Relaxed structures from a DFT study of the Sb vacancy at the Sb core of the 30° Shockley partial in AlSb (F-43m)

They can include metastable forms and reference structures, such as a clean host or a free molecule. Learned potentials proposed many of the starting structures, and made any amorphous part.

The defect in the dipole's cell (Al288Sb287), relaxed in r2SCAN:
575
Lattice="23.3494 -21.4254 1.0394 22.1577 21.4254 -0.9375 0 0 17.4789" pbc="T T T"
Sb 13.615 10.224 -0.404
Al 16.153 11.113 -0.266
Al 31.305 11.187 -0.338
Sb 18.713 6.661 -0.218
Sb 26.314 6.68 -0.18
Al 21.245 7.551 -0.182
Al 28.828 7.578 -0.24
Sb 21.231 10.228 -0.194
Sb 28.804 10.255 -0.243
Al 23.758 11.123 -0.189
Sb 16.187 13.799 -0.235
Al 18.726 14.689 -0.157
Al 26.292 14.699 -0.186
Al 26.382 4.004 -0.121
Sb 23.771 13.798 -0.147
Sb 18.798 17.369 -0.059
Sb 26.332 17.367 -0.097
Al 23.989 0.433 0.032
Al 21.338 18.277 -0.032
Al 14.141 -3.164 0.285
Al 29.274 -3.122 0.251
Sb 31.918 -7.576 0.421
Al 11.656 -6.677 0.424
Sb 11.638 -4.012 0.359
Sb 34.468 -3.918 0.416
Al 34.449 -6.626 0.524
Sb 9.156 -7.578 0.64
Al 6.682 -3.131 0.765
Al 37.028 -3.073 0.912
Sb 6.592 -0.471 1.119
Al 4.175 0.502 1.071
Sb 44.904 -0.465 1.182
Al 42.403 0.442 1.244
Sb 4.609 3.143 1.342
Sb 37.197 -0.411 1.377
Al 7.208 3.945 1.437
Sb 7.252 6.641 1.507
Al 37.576 4.086 1.615
Sb 10.143 -0.519 1.744
Sb 37.618 6.749 1.653
Al 9.803 7.507 1.693
Sb 12.426 3.05 1.836
Sb 35.071 3.258 1.812
Al 32.587 7.643 1.801
Sb 32.569 10.306 1.823
Al 12.348 11.15 1.757
Sb 14.905 6.664 1.865
Sb 30.095 6.692 1.936
Sb 17.431 10.235 1.933
Al 14.944 3.982 1.951
Al 30.158 4.013 2.003
Sb 22.518 6.665 2.012
Al 17.438 7.553 1.956
Al 25.041 7.557 2.004
Sb 25.016 10.231 1.994
Al 19.964 11.122 1.989
Al 27.534 11.127 1.951
Sb 19.986 13.802 2.03
Sb 27.531 13.798 1.988
Al 22.516 14.696 2.048
Sb 32.744 -0.456 2.12
Al 12.608 0.383 2.14
Sb 20.053 3.105 2.055
Sb 27.651 3.11 2.067
Al 22.58 3.99 2.073
Sb 22.576 17.374 2.146
Al 25.104 18.283 2.116
Sb 17.647 -0.455 2.22
Sb 25.297 -0.46 2.21
Al 20.172 0.433 2.207
Al 27.809 0.435 2.177
Sb 20.401 -18.302 2.399
Al 22.923 -17.394 2.365
Sb 22.997 -14.718 2.446
Al 22.996 -6.691 2.44
Sb 22.93 -4.017 2.36
Al 17.864 -3.121 2.375
Al 25.453 -3.133 2.372
Al 17.974 -13.804 2.503
Al 25.528 -13.83 2.46
Sb 25.554 -11.152 2.483
Sb 17.98 -11.134 2.522
Al 28.09 -10.275 2.534
Al 20.498 -10.25 2.478
Sb 20.476 -7.577 2.451
Sb 28.081 -7.594 2.498
Al 15.418 -6.698 2.526
Sb 15.373 -4.034 2.476
Sb 30.57 -4.019 2.477
Al 10.337 -3.092 2.51
Al 33.096 -3.082 2.532
Al 12.92 -10.212 2.639
Sb 12.888 -7.532 2.635
Al 30.614 -6.699 2.581
Al 35.056 0.718 2.626
Sb 33.173 -11.212 2.687
Sb 35.721 -7.572 2.739
Al 7.884 -6.728 2.844
Sb 7.89 -4.072 2.913
Al 38.269 -6.713 2.979
Sb 38.33 -4.029 3.074
Al 40.892 -3.15 3.173
Al 8.105 0.448 3.169
Sb 3.059 -0.46 3.284
Al 0.572 0.454 3.331
Sb 41.154 -0.478 3.412
Al 38.655 0.399 3.515
Sb 8.478 3.079 3.647
Sb 38.8 3.103 3.752
Al 36.359 7.64 3.847
Sb 11.074 6.599 3.922
Al 11.067 3.892 3.954
Al 33.867 4.188 4.004
Sb 33.826 6.829 3.993
Al 13.607 7.54 4.027
Sb 13.615 10.237 3.971
Al 31.31 11.155 4.034
Al 28.83 7.574 4.127
Sb 28.798 10.246 4.125
Al 16.154 11.127 4.107
Sb 16.18 13.814 4.14
Sb 16.242 3.102 4.17
Sb 31.424 3.11 4.176
Al 18.776 3.989 4.228
Al 26.378 3.996 4.245
Sb 18.718 6.666 4.156
Sb 26.315 6.672 4.186
Al 21.248 7.553 4.192
Sb 21.231 10.231 4.177
Al 23.756 11.122 4.183
Sb 23.77 13.801 4.224
Al 18.72 14.693 4.219
Al 26.292 14.697 4.191
Al 31.521 0.412 4.328
Sb 23.864 3.104 4.267
Sb 18.781 17.373 4.325
Sb 26.339 17.376 4.283
Al 21.32 18.276 4.346
Sb 21.503 -0.457 4.379
Sb 29.019 -0.463 4.407
Al 16.334 0.432 4.388
Al 24.015 0.431 4.378
Sb 24.163 -18.292 4.55
Al 21.656 -3.127 4.532
Sb 13.788 -0.47 4.458
Al 19.145 -17.402 4.597
Al 26.702 -17.385 4.57
Al 21.737 -13.826 4.638
Sb 24.266 -7.584 4.635
Al 19.208 -6.691 4.632
Sb 19.147 -4.018 4.554
Sb 26.736 -4.029 4.58
Al 14.066 -3.129 4.63
Al 29.262 -3.128 4.626
Sb 19.217 -14.723 4.672
Sb 26.786 -14.711 4.653
Al 29.336 -13.849 4.719
Sb 29.37 -11.161 4.732
Sb 21.757 -11.149 4.661
Al 16.721 -10.253 4.716
Al 24.283 -10.261 4.663
Sb 16.697 -7.588 4.692
Al 26.797 -6.705 4.668
Sb 14.2 -11.123 4.792
Al 31.912 -10.271 4.847
Sb 31.925 -7.572 4.789
Al 11.609 -6.63 4.828
Sb 11.536 -3.929 4.789
Sb 34.49 -3.914 4.781
Al 34.459 -6.624 4.89
Sb 9.132 -7.605 5.01
Al 6.705 -3.158 5.151
Al 35.116 0.719 5.243
Al 37.073 -3.104 5.263
Sb 6.92 -0.482 5.378
Al 4.417 0.459 5.433
Sb 44.817 -0.466 5.596
Sb 37.433 -0.475 5.728
Al 42.32 0.446 5.659
Sb 4.627 3.132 5.706
Al 7.184 4.015 5.8
Sb 7.248 6.692 5.883
Al 37.601 4.093 5.951
Sb 37.623 6.758 6.014
Sb 35.112 3.24 6.135
Al 9.802 7.538 6.072
Al 12.35 11.166 6.132
Sb 12.392 3.042 6.224
Sb 14.897 6.655 6.241
Al 32.578 7.638 6.207
Sb 32.565 10.295 6.211
Al 14.937 3.97 6.326
Al 30.144 4.011 6.342
Sb 30.085 6.687 6.307
Al 17.435 7.55 6.327
Sb 17.429 10.232 6.302
Al 27.532 11.114 6.323
Sb 20.074 3.108 6.427
Sb 27.639 3.106 6.437
Al 22.595 3.993 6.445
Sb 22.525 6.667 6.382
Al 25.046 7.553 6.372
Sb 25.013 10.227 6.365
Al 19.963 11.119 6.36
Sb 19.987 13.798 6.399
Sb 27.52 13.784 6.366
Al 22.516 14.694 6.419
Sb 17.727 -0.459 6.536
Sb 32.959 -0.395 6.473
Al 20.232 0.437 6.545
Sb 22.576 17.372 6.513
Al 25.1 18.285 6.489
Sb 25.258 -0.467 6.594
Al 27.761 0.431 6.574
Al 22.907 -17.391 6.742
Sb 22.93 -4.02 6.731
Al 17.868 -3.128 6.721
Al 25.449 -3.137 6.745
Al 12.645 0.411 6.747
Sb 20.383 -18.299 6.775
Sb 22.991 -14.715 6.82
Al 25.521 -13.818 6.836
Al 20.5 -10.252 6.849
Sb 20.473 -7.579 6.821
Al 22.994 -6.695 6.812
Sb 15.369 -4.039 6.785
Sb 30.595 -3.997 6.842
Al 17.981 -13.807 6.87
Sb 17.983 -11.139 6.892
Sb 25.555 -11.142 6.855
Al 28.093 -10.265 6.907
Sb 28.091 -7.582 6.868
Al 15.422 -6.709 6.872
Al 30.628 -6.684 6.948
Al 33.126 -3.047 6.889
Al 12.931 -10.267 6.986
Sb 12.912 -7.605 6.953
Sb 33.175 -11.189 7.062
Sb 35.72 -7.56 7.115
Al 10.374 -3.261 7.139
Al 7.874 -6.759 7.224
Sb 7.869 -4.102 7.323
Al 38.267 -6.703 7.364
Sb 38.317 -4.018 7.474
Al 40.878 -3.136 7.561
Sb 3.12 -0.457 7.591
Al 0.627 0.455 7.656
Al 7.985 0.481 7.662
Sb 10.361 -0.657 7.808
Sb 41.066 -0.458 7.847
Al 38.556 0.475 7.978
Sb 8.459 3.112 7.998
Sb 38.782 3.154 8.136
Al 36.359 7.629 8.22
Al 11.061 3.91 8.345
Sb 11.069 6.612 8.296
Sb 13.617 10.241 8.342
Al 33.864 4.064 8.351
Sb 33.849 6.737 8.357
Al 13.606 7.544 8.402
Al 31.296 11.149 8.409
Sb 16.27 3.105 8.537
Sb 31.388 3.135 8.535
Sb 18.728 6.678 8.525
Al 28.822 7.559 8.502
Sb 21.233 10.235 8.549
Sb 28.792 10.231 8.499
Al 16.158 11.124 8.479
Sb 16.192 13.808 8.509
Al 31.601 0.47 8.616
Sb 23.863 3.102 8.645
Al 18.792 4.003 8.594
Al 26.379 3.995 8.62
Sb 26.307 6.669 8.561
Al 21.256 7.559 8.562
Al 23.758 11.123 8.556
Sb 23.765 13.799 8.599
Al 18.733 14.695 8.589
Al 26.284 14.691 8.567
Sb 29.091 -0.454 8.74
Al 16.565 0.444 8.746
Sb 18.808 17.374 8.688
Sb 26.315 17.366 8.66
Al 21.351 18.281 8.723
Sb 14.114 -0.502 8.808
Sb 21.476 -0.457 8.77
Al 23.99 0.428 8.764
Sb 24.17 -18.291 8.913
Al 26.707 -17.389 8.932
Sb 19.14 -4.02 8.914
Sb 26.745 -4.023 8.949
Al 21.65 -3.128 8.899
Al 19.146 -17.395 8.981
Sb 19.215 -14.717 9.049
Sb 26.788 -14.713 9.018
Al 21.737 -13.825 9.014
Sb 21.76 -11.147 9.033
Al 24.286 -10.259 9.039
Sb 24.271 -7.582 9.006
Al 19.2 -6.693 9
Al 26.803 -6.703 9.039
Al 14.15 -3.18 8.991
Al 29.273 -3.124 8.989
Al 29.331 -13.836 9.102
Sb 29.367 -11.152 9.11
Al 16.712 -10.262 9.082
Sb 16.688 -7.594 9.053
Sb 14.187 -11.125 9.176
Al 31.91 -10.27 9.226
Sb 31.919 -7.572 9.164
Al 11.691 -6.86 9.204
Sb 11.716 -4.234 9.184
Sb 34.469 -3.916 9.157
Al 34.451 -6.623 9.266
Sb 9.142 -7.624 9.383
Al 6.664 -3.154 9.538
Al 37.03 -3.071 9.653
Sb 6.719 -0.47 9.797
Al 4.271 0.476 9.843
Sb 44.928 -0.465 9.957
Al 42.42 0.441 10.001
Sb 37.195 -0.409 10.117
Sb 4.611 3.137 10.079
Al 7.179 4.001 10.175
Sb 7.244 6.679 10.261
Al 37.575 4.088 10.355
Sb 37.615 6.752 10.393
Al 9.802 7.518 10.46
Al 32.584 7.635 10.548
Al 12.349 11.154 10.506
Sb 12.434 3.051 10.579
Sb 35.07 3.259 10.551
Sb 14.91 6.667 10.608
Sb 32.568 10.297 10.575
Sb 10.457 -0.679 10.735
Al 14.957 3.986 10.688
Al 30.156 4.008 10.745
Sb 30.093 6.686 10.681
Al 17.443 7.558 10.697
Al 25.045 7.559 10.747
Sb 17.435 10.239 10.676
Sb 25.018 10.233 10.737
Al 19.969 11.127 10.734
Al 27.537 11.125 10.694
Sb 27.538 13.796 10.733
Sb 20.064 3.108 10.805
Sb 27.65 3.108 10.809
Al 22.587 3.995 10.819
Sb 22.523 6.67 10.756
Sb 19.995 13.807 10.776
Al 22.527 14.702 10.799
Sb 25.292 -0.461 10.95
Sb 32.74 -0.456 10.859
Al 12.85 0.417 10.948
Al 27.805 0.433 10.916
Sb 22.597 17.38 10.901
Al 25.131 18.291 10.887
Sb 17.728 -0.463 10.991
Al 20.23 0.438 10.961
Sb 20.405 -18.301 11.145
Al 22.927 -17.396 11.116
Sb 22.929 -4.016 11.098
Al 17.898 -3.133 11.103
Al 25.452 -3.134 11.112
Sb 22.998 -14.72 11.192
Al 17.973 -13.804 11.244
Al 25.53 -13.833 11.212
Sb 25.554 -11.154 11.23
Al 20.497 -10.25 11.217
Sb 20.474 -7.577 11.188
Sb 28.08 -7.596 11.245
Al 22.994 -6.691 11.179
Sb 15.415 -4.065 11.164
Sb 30.567 -4.018 11.218
Sb 17.978 -11.135 11.263
Al 28.091 -10.278 11.29
Al 15.437 -6.728 11.252
Al 30.612 -6.698 11.323
Al 10.438 -3.294 11.318
Al 33.093 -3.081 11.272
Sb 33.173 -11.204 11.439
Al 12.937 -10.274 11.399
Sb 12.928 -7.614 11.419
Al 35.052 0.719 11.364
Sb 35.721 -7.569 11.483
Al 7.892 -6.737 11.588
Al 38.269 -6.712 11.722
Sb 7.916 -4.079 11.666
Sb 38.33 -4.029 11.815
Al 40.892 -3.15 11.915
Al 8.217 0.413 11.877
Sb 3.167 -0.459 12.072
Al 0.651 0.446 12.094
Sb 41.148 -0.478 12.153
Al 38.651 0.401 12.255
Sb 8.504 3.058 12.33
Sb 38.799 3.105 12.492
Al 36.364 7.629 12.6
Al 11.084 3.833 12.74
Al 33.867 4.186 12.746
Sb 11.079 6.557 12.669
Sb 33.828 6.826 12.738
Sb 13.613 10.219 12.714
Al 13.6 7.515 12.776
Al 31.314 11.175 12.783
Sb 16.233 3.086 12.914
Sb 31.424 3.109 12.917
Sb 18.717 6.663 12.897
Sb 26.321 6.679 12.929
Al 21.249 7.557 12.935
Al 28.834 7.584 12.871
Sb 21.239 10.235 12.92
Sb 28.807 10.259 12.869
Al 16.148 11.116 12.851
Al 23.767 11.134 12.928
Sb 16.177 13.805 12.882
Al 26.323 14.72 12.942
Sb 23.87 3.108 13.012
Al 18.767 3.987 12.973
Al 26.382 4.002 12.988
Sb 23.796 13.813 12.971
Al 18.717 14.689 12.961
Sb 26.408 17.398 13.038
Sb 21.521 -0.455 13.145
Sb 29.016 -0.464 13.147
Al 24.028 0.435 13.129
Al 31.517 0.41 13.068
Sb 18.781 17.369 13.065
Al 21.319 18.274 13.088
Sb 13.902 -0.515 13.233
Al 16.406 0.424 13.151
Sb 24.182 -18.297 13.296
Al 19.145 -17.4 13.34
Al 26.725 -17.404 13.324
Sb 19.153 -4.021 13.3
Sb 26.732 -4.027 13.322
Al 14.133 -3.172 13.314
Al 21.661 -3.127 13.276
Sb 19.214 -14.72 13.415
Sb 26.794 -14.726 13.402
Al 21.734 -13.824 13.379
Sb 21.753 -11.146 13.402
Al 24.28 -10.259 13.406
Sb 16.702 -7.586 13.438
Sb 24.262 -7.582 13.376
Al 19.213 -6.692 13.375
Al 26.793 -6.704 13.411
Al 29.259 -3.128 13.367
Al 29.345 -13.87 13.496
Sb 29.372 -11.177 13.489
Al 16.723 -10.252 13.46
Sb 31.922 -7.572 13.532
Sb 34.486 -3.915 13.521
Sb 14.21 -11.139 13.562
Al 31.908 -10.271 13.596
Al 11.644 -6.667 13.591
Al 34.455 -6.624 13.631
Sb 11.626 -3.984 13.581
Sb 9.148 -7.578 13.765
Al 6.79 -3.114 13.925
Al 37.068 -3.105 14.002
Al 35.11 0.718 13.98
Sb 7.212 -0.474 14.246
Al 4.609 0.422 14.228
Sb 44.821 -0.468 14.319
Al 42.324 0.448 14.39
Sb 37.426 -0.477 14.464
Sb 4.67 3.105 14.453
Al 7.249 3.897 14.564
Sb 7.278 6.605 14.641
Al 37.602 4.089 14.694
Sb 37.626 6.752 14.765
Al 9.811 7.515 14.81
Sb 35.113 3.236 14.876
Al 32.581 7.646 14.948
Al 12.347 11.155 14.87
Sb 12.282 2.72 14.971
Sb 14.851 6.549 14.977
Sb 30.09 6.693 15.048
Sb 17.41 10.191 15.04
Sb 32.571 10.306 14.954
Al 14.82 3.822 15.06
Al 30.147 4.016 15.082
Sb 22.538 6.682 15.122
Al 17.392 7.495 15.064
Al 25.061 7.582 15.112
Sb 25.049 10.265 15.105
Al 19.947 11.098 15.099
Al 27.572 11.184 15.063
Sb 19.982 13.782 15.137
Sb 27.614 13.876 15.106
Sb 32.956 -0.396 15.213
Sb 20.074 3.113 15.169
Sb 27.643 3.11 15.178
Al 22.597 4.004 15.185
Al 22.513 14.686 15.156
Sb 22.58 17.365 15.248
Al 25.108 18.278 15.221
Sb 17.732 -0.463 15.316
Sb 25.264 -0.463 15.344
Al 20.234 0.441 15.307
Al 27.766 0.435 15.319
Al 12.252 -0.141 15.374
Sb 20.387 -18.298 15.514
Al 22.914 -17.394 15.481
Sb 15.37 -4.028 15.541
Sb 22.926 -4.018 15.478
Al 17.869 -3.135 15.47
Al 25.447 -3.134 15.488
Sb 22.991 -14.717 15.558
Al 17.979 -13.801 15.612
Al 25.521 -13.822 15.574
Sb 17.981 -11.132 15.64
Sb 25.554 -11.144 15.594
Al 20.498 -10.248 15.592
Sb 20.472 -7.575 15.568
Sb 28.089 -7.584 15.609
Al 15.433 -6.692 15.62
Al 22.992 -6.692 15.555
Sb 30.593 -3.997 15.582
Al 33.124 -3.048 15.629
Al 12.934 -10.253 15.747
Al 28.092 -10.268 15.652
Sb 12.924 -7.589 15.732
Al 30.624 -6.683 15.689
Al 10.658 -2.584 15.727
Sb 33.173 -11.207 15.8
Sb 35.715 -7.569 15.853
Al 7.978 -6.573 15.973
Al 38.261 -6.708 16.101
Sb 8.139 -3.86 16.067
Sb 38.31 -4.023 16.211
Al 40.87 -3.14 16.295
Sb 3.122 -0.462 16.287
Al 0.629 0.459 16.367
Sb 41.057 -0.461 16.571
Al 38.549 0.473 16.712
Al 8.409 0.245 16.81
Sb 8.546 2.966 16.783
Sb 38.783 3.15 16.876
Sb 11.082 6.577 17.018
Al 36.36 7.635 16.966
Al 11.093 3.867 17.058
Al 33.866 4.065 17.09
Sb 33.853 6.738 17.095
Al 13.605 7.524 17.128
Sb 16.231 3.084 17.269
Sb 31.39 3.137 17.275
Al 18.762 3.986 17.326
Al 31.605 0.472 17.357
Sb 23.866 3.107 17.382
Sb 13.93 -0.523 17.496
Sb 21.475 -0.454 17.523
Sb 29.097 -0.453 17.482
Al 16.415 0.422 17.455
Sb 24.182 -18.292 17.648
Al 21.642 -3.126 17.647
Al 19.145 -17.395 17.716
Al 26.725 -17.396 17.663
Al 21.736 -13.823 17.75
Sb 24.271 -7.581 17.745
Al 19.197 -6.687 17.749
Sb 19.129 -4.014 17.672
Sb 26.746 -4.02 17.689
Sb 19.215 -14.717 17.787
Sb 26.793 -14.72 17.75
Al 29.345 -13.866 17.831
Sb 29.371 -11.174 17.843
Sb 21.759 -11.146 17.772
Al 24.285 -10.258 17.775
Al 16.71 -10.246 17.829
Sb 16.682 -7.576 17.81
Al 26.801 -6.699 17.777
Sb 14.189 -11.118 17.928
Al 31.909 -10.276 17.959
